Simulation summary

GaN, (Mg$_{\mathrm{Ga}}$ + Fe$_{\mathrm{Ga}}$) complex, charge 0, spin 2, about Cs symmetry, nucleus: Ga with 4 N at 1.94 to 1.99 Å, 3.18 Å from the atom with the most spin, mean of 2 alike
functional: DD-PBE0 on HSE06 geometries
remark: the isotropic part lacks core polarization
isotropic ⁶⁹Ga hyperfine coupling a: 11.4 MHz
axial ⁶⁹Ga hyperfine coupling b (A∥ = a + 2b): 0.76 MHz

AsGa, (Zn$_{\mathrm{Ga}}$ + Ga$_{\mathrm{As}}$) complex, charge 0, spin 1/2, about Cs symmetry, nucleus: Ga with 3 Ga at 2.40 to 2.50 Å, part of the defect and with the most spin
functional: PBEsol on HSE06 geometries
remark: probably depends on the cell's size; the isotropic part lacks core polarization
isotropic ⁶⁹Ga hyperfine coupling a: -31.5 MHz
axial ⁶⁹Ga hyperfine coupling b (A∥ = a + 2b): 56.9 MHz

β-Ga2O3 (space group C2/m), In on Ga's site next to a vacancy of O, charge +1, spin 1/2, on the Ga site with 4 O at a mean 1.84 Å and the O site with 3 Ga at a mean 1.91 Å, about Cs symmetry, nucleus: Ga with 4 O at 1.82 to 1.92 Å, 5.6 Å from the atom with the most spin
functional: DD-PBE0 on HSE06 geometries
remark: this charge is never the stable one; the isotropic part lacks core polarization
isotropic ⁶⁹Ga hyperfine coupling a: 26.3 MHz
axial ⁶⁹Ga hyperfine coupling b (A∥ = a + 2b): 0.90 MHz